Simulation summary

compound & system & functional & remark & initial-state O 1s binding-energy shift (relative to its element's mean in the defect-free film) [eV] & initial-state O 1s binding-energy shift (relative to the same atom without the defect) [eV] \\
\hline
amorphous InGaZnO4 of low density (5.24 g/cm³) & O atom (neighbours Zn at 1.93 Å (which has 3 O), Zn at 1.97 Å (4 O), In at 2.11 Å (5 O), Zn at 2.26 Å (4 O); 3.2 Å from the defect) at interstitial H (charge -1; as H on metal; nearest metals Zn at 1.7 Å, Zn at 1.8 Å, In at 3.1 Å, In at 3.4 Å and Zn at 3.7 Å) & DFT-r2SCAN & not checked against measurements; a learned potential made the glass; the structure isn't a minimum in HSE06; usually not the lowest form at this charge; includes a lasting rearrangement of the glass; without the cell's charged background, about 0.2 eV higher per unit of positive charge; with the core hole its sign may differ & 0.03 & 0.62 \\